Crystal  Space group  System  Method  Result
Sc5Sb4Se  Immm  neutral Sb interstitial, 30-atom cell  r2SCAN  electronic density of states near the Fermi level (within about 0.4 eV) 0.272 states/eV per atom
trigonal Y3Bi2S  P-3m1  -  r2SCAN  electronic density of states near the Fermi level (within about 0.4 eV) 0.301 states/eV per atom
Fe3Ge  Pm-3m  Mn substituting for Fe, 1 in 24  PBEsol  electronic density of states near the Fermi level (within about 0.4 eV) 0.887 states/eV per atom; spin polarization near the Fermi level -48.35 %; cell spin magnetic moment 50.5 μB; largest local magnetic moment (spin contribution) 2.243 μB
hexagonal TaRu3(0001)  P6_3/mmc  8.7 Å film  v2-sregTM  WF 4.65 eV